First-principles data

Calculations on a shorted parallel-plate capacitor made of (0001)-oriented WZ Ga₀.₆₇Sc₀.₃₃N and (111)-oriented, silicon-terminated CoSi₂ electrodes (8 cation planes thick, ordered alloy with zigzag chains of the rarer cation, fluorite-type CoSi2 strained to fit the film, abrupt single-domain model, at the interface that the polarization points away from) with r2SCAN+rVV10 (remark: not checked against measurements) yield an interfacial Sc–Si contact density (Sc in the film, Si in the electrode) of 5.9 per nm², a min. contact length (film Sc to electrode Si) of 2.74 Å and an avg. contact length, film Sc to electrode Si of 2.94 Å.